Q: What does r2SCAN+rVV10 give for Im-3m Na(110) on Pm-3m NbO(110), fit 3?
A: The work of separation per unit area is 0.831 J m⁻², the minimum atom–atom distance between film and substrate is 2.27 angstrom and the Φ(Na) − Φ(NbO) is 0.377 eV.

Q: What does r2SCAN+rVV10 give for Fm-3m MgSe(100) on Cmc21 Rb2S3(010), fit 2?
A: The work of separation per unit area is 0.460 J m⁻², the minimum atom–atom distance between film and substrate is 2.72 angstrom and the interfacial dipole is 2.32 eV.

Q: What does r2SCAN+rVV10 give for tetragonal HgCdTe₂(100) [zincblende (110)] covered by fcc Ag(110), lattice match 2 (remark: this method failed a lab check: work of separation)?
A: The work of separation per unit area is 1.05 J m⁻².

Task: estimate the r2SCAN+rVV10 result for Fm-3m Th(100) on Pm-3n Nb3Ge(100).
Answer: work of separation per unit area 3.41 J m⁻², minimum atom–atom distance between film and substrate 3.07 angstrom and Φ(Th) − Φ(Nb₃Ge) -0.366 eV

Q: What does r2SCAN+rVV10 give for PuBr3-type DyCl₃(010) covered by rhombohedral Bi₂Te₃(0001)?
A: The work of separation per unit area is 0.197 J m⁻², the minimum atom–atom distance between film and substrate is 3.74 angstrom and the interfacial dipole is 0.0415 eV.

Task: estimate the r2SCAN+rVV10 result for orthorhombic FeSe₂(101) covered by monoclinic Ga₂O₃(100).
Answer: work of separation per unit area 0.442 J m⁻², minimum atom–atom distance between film and substrate 2.91 angstrom and interfacial dipole 0.516 eV

Task: estimate the r2SCAN+rVV10 result for tetragonal PbTiO₃(100) covered by B2 PrMg(110) (remark: this method failed a lab check: work of separation).
Answer: work of separation per unit area 2.25 J m⁻²

Task: estimate the r2SCAN+rVV10 result for tetragonal CuAlSe₂(101) covered by zinc-blende ZnTe(110).
Answer: work of separation per unit area 0.489 J m⁻², minimum atom–atom distance between film and substrate 2.45 angstrom and interfacial dipole -0.154 eV